Simulation summary

α-cristobalite SiO2(101) with 4.9 single silanols per nm², ordered monolayer of the aminosilane C16H37NSi (O-H* + R-SiMe2(NMe2) → O-SiMe2R* + HNMe2, R = dodecyl), 2.45 molecules per nm², 2 per cell
functional: rev-vdW-DF2
remark: this kind of calculation missed its lab check; such changes were mostly too negative
change in work function on coating (the step in the vacuum level, with no band bending): -0.63 eV

bare monoclinic ZrO2(-111), ordered monolayer of the thiol C8H18S (R-SH → RS* + H*, R = octyl, H* on a surface anion), 4.51 molecules per nm², 2 per cell
functional: r²SCAN+rVV10 on rev-vdW-DF2 geometries
remark: this kind of calculation missed its lab check; such changes were mostly too negative; protons moved, so the layer isn't quite the equation's product
change in work function on coating (the step in the vacuum level, with no band bending): -0.51 eV

bare Cu(100), ordered monolayer of the thiol C12H10S (R-SH → RS* + ½ H2, R = biphenyl-4-yl), 4.51 molecules per nm², 2 per cell
functional: r²SCAN+rVV10 on rev-vdW-DF2 geometries
remark: this kind of calculation missed its lab check; without the metal adatoms that real thiolates bind; such changes were mostly too negative
change in work function on coating: -1.37 eV

clean TiN(100), ordered monolayer of the carboxylic acid C3H6O2 (R-COOH → RCOO* + ½ H2, R = ethyl), 3.74 molecules/nm², 1 per cell
functional: optB88-vdW on rev-vdW-DF2 geometries
remark: this kind of calculation missed its lab check; such changes were mostly too negative; noisy by about 0.05 eV
change in work function on coating: 0.12 eV

bare Ag(111), ordered monolayer of the phosphonic acid C4H11O3P (R-PO(OH)2 → RPO3H* + ½ H2, R = butyl), 4.63 molecules per nm², 1 per cell
functional: r²SCAN+rVV10 on rev-vdW-DF2 geometries
remark: this kind of calculation missed its lab check; such changes were mostly too negative
change in work function on coating: -0.71 eV

bare Ru(0001), ordered monolayer of the carboxylic acid C5H10O2 (R-COOH → RCOO* + ½ H2, R = butyl), 5.29 molecules per nm², 1 per cell
functional: optB88-vdW on rev-vdW-DF2 geometries
remark: this kind of calculation missed its lab check; such changes were mostly too negative; noisy by about 0.05 eV
change in work function on coating: -1.80 eV

bare Cu2O(111), ordered monolayer of the phosphonic acid C6H6F9O3P (R-PO(OH)2 → RPO3H* + H*, R = 1H,1H,2H,2H-perfluorohexyl, H* on a surface anion), 2.15 molecules per nm², 2 per cell
functional: optB88-vdW on rev-vdW-DF2 geometries
remark: this kind of calculation missed its lab check; such changes were mostly too negative; a non-stoichiometric surface may be more stable; a proton has passed between the heads, so the equation gives their average form; includes a rearrangement of the surface
change in work function on coating (the step in the vacuum level, with no band bending): -0.10 eV

bare monoclinic HfO2(-111), ordered monolayer of the sulfonic acid C10H5F17O3S (R-SO3H → RSO3* + H*, R = 1H,1H,2H,2H-perfluorodecyl, H* on a surface anion), 3.44 molecules per nm², 3 per cell
functional: BEEF-vdW on rev-vdW-DF2 geometries
remark: this kind of calculation missed its lab check; such changes were mostly too negative
change in work function on coating (the step in the vacuum level, with no band bending): 0.56 eV